Computed values

Within GGA-PBEsol, In2CoNiBi2 [R3m] (+2.25% uniaxial strain along [0001], other dimensions held) is found to have an average nearest-neighbor distance ⟨dNN⟩ of 2.685 Å, a d_min(Ni–first shell) of 2.680 Å and a maximum first-shell bond length around nickel of 3.033 Å.
Within GGA-PBE, an atomically thin sheet of Se2Ti is found to have a mean density of states in a window of roughly ±0.2 eV centred on EF of 0.274 states/eV per atom and an average two-dimensional elastic modulus E2D of 58.05 N/m.
F8FeMn3 [P2/m] was studied in GGA-PBEsol, where its calculated density equals 4.103 g/cm³, its average nearest-neighbor distance ⟨dNN⟩ equals 2.048 Å, its cell parameter a equals 4.791 Å, its b lattice parameter equals 3.287 Å, its c lattice constant equals 9.578 Å and its conventional-cell β equals 90.04 deg.
C2Ge2TaZr3 [Cmm2] was studied in r²SCAN, where its heat of formation equals -0.18 eV per atom.
rutile O2Sn [P42/mnm] (biaxially strained by +1.5% in the (001) plane, cell otherwise fixed) was studied in GGA-PBE (remark: doubtful), where its strain energy Es equals 5.362 meV atom⁻¹.
Within GGA-PBEsol, Li2NbO7SrTa [Cmmm] is found to have a V/N of 11.7 A^3/atom.
ordered CdSe0.5Te0.5 [P3m1] was studied in r²SCAN, where its calculated density equals 5.598 g/cm³, its average nearest-neighbor distance ⟨dNN⟩ equals 2.704 Å, its cell parameter a equals 4.487 Å, its c lattice constant equals 7.340 Å and its shortest interatomic distance involving Cd equals 2.657 Å.
In the lab, unstrained AsB (F-43m) shows a band gap of 1.8 eV (approximate value). Within TPSS, c-AsB (shear strain of +1.12% between the [001] and [110] directions) is found to have a calculated band gap of 1.14 eV.